Simulation summary

DFT-PBEsol gives TiSi2O6 (space group C2) a m$_h$* (harmonic average over directions) of 2.742 m0. DFT-PBEsol predicts that Mo$_3$W$_2$Ta$_3$ (space group Pmmm) (under biaxial strain of +1% in the (001) plane) has an electronic DOS in a window of about ±0.2 eV centered on the Fermi energy of 0.509 states/eV per atom, an E$_{strain}$ of 4.637 meV/atom and an avg. in-plane stress (+ = tension) of 4.788 GPa. DFT-r2SCAN predicts that PtCoFe$_2$La$_2$B$_4$ (space group C222) has a calculated bandgap energy of 0.00 eV. DFT-PBEsol gives Y$_6$AsS$_4$ (space group Cmcm) an E$_{form}$ of -1.86 eV atom⁻¹. DFT-r2SCAN gives Li2ZnTi3O8 (space group P213) (-1.6% biaxial strain in the (001) plane) a static dielectric constant ε$_0$ of 27.3. As measured, unstrained Li2ZnTi3O8 (P4332) has a static permittivity of 26.68 (ceramic, microwave frequency, molten-salt powder, sintered at 975 C). PET-OMat-S (machine-learned potential) gives NiPtZr$_2$Si$_2$ (space group R3m) an elastic modulus C$_{44}$ of 79.40 GPa, a Hill-averaged Poisson ratio of 0.263, a longitudinal sound velocity v$_l$ (polycrystalline) of 5.557 km s⁻¹, an aggregate shear-wave velocity V$_S$ of 3.153 km s⁻¹ and a Debye temperature from elastic constants of 400.1 K. rev-vdW-DF2 gives Ta2SnSe4 (space group Imm2) (remark: doubtful: it includes the strain energy of another functional's geometry) an E$_{form}$ of -0.68 eV atom⁻¹. MACE-MPA-0 (machine-learned potential) gives CrV$_8$ (space group I4/mmm) an E$_{form}$ of -0.02 eV atom⁻¹.